{"formula": "TiGeSi (010) surface", "sg": "Fdd2, orthorhombic", "case": "4.3 Å thick film", "xc": "PBEsol", "density of states within about 0.2 eV of the Fermi level [states/eV per atom]": 0.754}
{"formula": "α-elemental iron (111) surface", "case": "8.1 Å thick film", "xc": "PBEsol", "remark": "doubtful", "density of states within about 0.2 eV of the Fermi level [states/eV per atom]": 1.185}
{"formula": "ZrHf2Se3Te3", "sg": "Cm, monoclinic", "case": "sheet, thickness of 2 layers", "xc": "PBE+D3(BJ)", "density of states within about 0.2 eV of the Fermi level [states/eV per atom]": 0.185}
{"formula": "tetragonal CsO2", "sg": "I4/mmm", "case": "(001) surface, 10.7 Å film", "xc": "r2SCAN", "density of states within about 0.2 eV of the Fermi level [states/eV per atom]": 2.260}
{"formula": "4H-metallic silver (0001) surface", "case": "12.1 Å thick film", "xc": "PBEsol", "density of states within about 0.2 eV of the Fermi level [states/eV per atom]": 0.273}
{"formula": "barium monosilicide (100) surface", "sg": "Cmcm, orthorhombic", "case": "9.9 Å thick film", "xc": "r2SCAN", "density of states within about 0.2 eV of the Fermi level [states/eV per atom]": 0.627}
{"formula": "LiZr (100) surface", "sg": "P4/nmm, tetragonal", "case": "7.5 Å thick film", "xc": "PBE", "density of states within about 0.2 eV of the Fermi level [states/eV per atom]": 0.938}
{"formula": "Pd2Ir (010) surface", "sg": "Cmmm, orthorhombic", "case": "5.8 Å thick film", "xc": "PBE", "density of states within about 0.2 eV of the Fermi level [states/eV per atom]": 1.870}
{"formula": "NiAs-type vanadium monophosphide", "xc": "rev-vdW-DF2", "density of states within about 0.2 eV of the Fermi level [states/eV per atom]": 0.608}
{"formula": "SnAuLu", "sg": "F-43m, cubic", "xc": "PBE", "density of states within about 0.2 eV of the Fermi level [states/eV per atom]": 0.069}
{"formula": "Al2SrSi2", "sg": "P-3m1, trigonal", "xc": "PBE", "density of states within about 0.2 eV of the Fermi level [states/eV per atom]": 0.132}
{"formula": "NbRu3Al2", "sg": "Cmmm", "case": "(010) surface, 12.7 Å film", "xc": "PBEsol", "density of states within about 0.2 eV of the Fermi level [states/eV per atom]": 0.460}